First-principles data

Formula  Space group  Theory  Volume [Å³/atom]
Zr2NiAl2  C2/c  r2SCAN meta-GGA  17
Hf4In2CP  P-3m1  r2SCAN meta-GGA  19
C6H4N2O7U  P212121  r2SCAN+rVV10  11
Ti6RhPd5  Immm  r2SCAN meta-GGA  15
Ca5La  P-62m  r2SCAN meta-GGA  43
MnTi3V2(PO4)6  R3  r2SCAN+U  12
Ta5GaGe2  I4/mcm  r2SCAN meta-GGA  17
Ag4TeF10  I4/m  r2SCAN meta-GGA  14
CrI2F2  Cmmm  r2SCAN+U+rVV10  24
GaCmTeO6  P-31c  r2SCAN meta-GGA  13
HoCu2Si2  I4/mmm  r2SCAN meta-GGA  15
SrRhO3  Cmcm  r2SCAN meta-GGA  12
Hf4CoRh3  I4/mmm  r2SCAN meta-GGA  17
Y5ZrAs6  C2/m  r2SCAN meta-GGA  24
La2Ag4ZnAl3  P-4m2  r2SCAN meta-GGA  21
Sc4Ir3Pt  P4/mmm  r2SCAN meta-GGA  17